DFT results

RbAlF4 in #123, holes / HSE06+SOC / highest power factor over relaxation time (300 K) 23 ×10¹⁰ W/(m K² s) / highest power factor over relaxation time (600 K) 32 ×10¹⁰ W/(m K² s) / highest power factor over relaxation time (900 K) 34 ×10¹⁰ W/(m K² s)
AgCuInGaTe4 in #82, holes / HSE06+SOC / highest power factor over relaxation time (300 K) 5.1 ×10¹⁰ W/(m K² s) / highest power factor over relaxation time (600 K) 15 ×10¹⁰ W/(m K² s) / highest power factor over relaxation time (900 K) 29 ×10¹⁰ W/(m K² s)
BaSb in P-62m, electrons / HSE06+SOC / highest power factor over relaxation time (300 K) 18 ×10¹⁰ W/(m K² s) / highest power factor over relaxation time (600 K) 46 ×10¹⁰ W/(m K² s) / highest power factor over relaxation time (900 K) 77 ×10¹⁰ W/(m K² s)
La2Ti3O9 in #2, holes / HSE06+SOC / highest power factor over relaxation time (300 K) 7.9 ×10¹⁰ W/(m K² s) / highest power factor over relaxation time (600 K) 10 ×10¹⁰ W/(m K² s) / highest power factor over relaxation time (900 K) 12 ×10¹⁰ W/(m K² s)
SrSbSe2F in #129, electrons / r²SCAN+SOC (remark: The undoped crystal's own electrons and holes change the coefficient by 10 μV/K or more up to 10¹⁹ per cm³ at 300 K, up to 10²⁰ at 600 K and up to 10²⁰ at 900 K, and the second set's often at heavier doping and lower temperature too. Those values, of which some even have their sign reversed, hang on the gap, and on giving electrons and holes the same relaxation time. r2SCAN usually makes a gap too narrow. HSE06 gives these bands a gap of 0.06 eV) / highest power factor over relaxation time (with a coefficient of at least 100 microvolt per K, 300 K) 6.0 ×10¹⁰ W/(m K² s) / highest power factor over relaxation time (with a coefficient of at least 100 microvolt per K, 600 K) 120 ×10¹⁰ W/(m K² s)
KMgAsO4·6H2O in Pmn21, holes / r²SCAN+SOC (remark: The holes are so heavy that they may hop rather than move in bands, which the calculation assumes) / highest power factor over relaxation time (300 K) 4.2 ×10¹⁰ W/(m K² s) / highest power factor over relaxation time (600 K) 4.6 ×10¹⁰ W/(m K² s) / highest power factor over relaxation time (900 K) 4.2 ×10¹⁰ W/(m K² s)
Tl2Sr(SeO4)2 in #166, electrons / r²SCAN+SOC / highest power factor over relaxation time (300 K) 5.4 ×10¹⁰ W/(m K² s) / highest power factor over relaxation time (600 K) 18 ×10¹⁰ W/(m K² s) / highest power factor over relaxation time (900 K) 30 ×10¹⁰ W/(m K² s)
MgPd2PtO6 in #65, electrons / r²SCAN+SOC (remark: The undoped crystal's own electrons and holes change the coefficient by 10 μV/K or more up to 10²⁰ per cm³ at 300 K, up to 10²¹ at 600 K and up to 10²¹ at 900 K, and the second set's often at heavier doping and lower temperature too. Those values, of which some even have their sign reversed, hang on the gap, and on giving electrons and holes the same relaxation time. r2SCAN usually makes a gap too narrow. HSE06 gives these bands a gap of 0.32 eV) / highest power factor over relaxation time (with a coefficient of at least 100 microvolt per K, 300 K) 9.5 ×10¹⁰ W/(m K² s)
ordered Cd0.2Zn0.8Se0.8S0.2 in #44, electrons / r²SCAN+SOC / highest power factor over relaxation time (300 K) 1.4 ×10¹⁰ W/(m K² s) / highest power factor over relaxation time (600 K) 4.0 ×10¹⁰ W/(m K² s) / highest power factor over relaxation time (900 K) 7.1 ×10¹⁰ W/(m K² s)
TaO2F in #74, holes / r²SCAN+SOC / highest power factor over relaxation time (300 K) 26 ×10¹⁰ W/(m K² s) / highest power factor over relaxation time (600 K) 47 ×10¹⁰ W/(m K² s) / highest power factor over relaxation time (900 K) 63 ×10¹⁰ W/(m K² s)
CuGaTeSe in #9, electrons / HSE06+SOC / highest power factor over relaxation time (with a coefficient of at least 100 microvolt per K, 300 K) 1.3 ×10¹⁰ W/(m K² s) / highest power factor over relaxation time (with a coefficient of at least 100 microvolt per K, 600 K) 10 ×10¹⁰ W/(m K² s)
laffittite (AgHgAsS3), electrons / HSE06+SOC / highest power factor over relaxation time (300 K) 3.7 ×10¹⁰ W/(m K² s) / highest power factor over relaxation time (600 K) 9.4 ×10¹⁰ W/(m K² s) / highest power factor over relaxation time (900 K) 17 ×10¹⁰ W/(m K² s)
K2NiF4-type Sr2SnO4 in #139, holes / HSE06+SOC / highest power factor over relaxation time (300 K) 14 ×10¹⁰ W/(m K² s) / highest power factor over relaxation time (600 K) 23 ×10¹⁰ W/(m K² s) / highest power factor over relaxation time (900 K) 30 ×10¹⁰ W/(m K² s)
CaPtTeO6 in #149, electrons / r²SCAN+SOC / highest power factor over relaxation time (300 K) 13 ×10¹⁰ W/(m K² s) / highest power factor over relaxation time (600 K) 26 ×10¹⁰ W/(m K² s) / highest power factor over relaxation time (900 K) 30 ×10¹⁰ W/(m K² s)
CaSnO3 in Cmcm, electrons / HSE06+SOC / highest power factor over relaxation time (300 K) 2.5 ×10¹⁰ W/(m K² s) / highest power factor over relaxation time (600 K) 6.8 ×10¹⁰ W/(m K² s) / highest power factor over relaxation time (900 K) 12 ×10¹⁰ W/(m K² s)
wurtzite-stannite Cu2CdGeS4 in #31, holes / r²SCAN+SOC (remark: The undoped crystal's own electrons and holes change the coefficient by 10 μV/K or more up to 10¹⁹ per cm³ at 900 K, and the second set's often at heavier doping and lower temperature too. Those values hang on the gap, and on giving electrons and holes the same relaxation time. r2SCAN usually makes a gap too narrow. HSE06 gives these bands a gap of 1.67 eV) / highest power factor over relaxation time (with a coefficient of at least 100 microvolt per K, 300 K) 9.6 ×10¹⁰ W/(m K² s)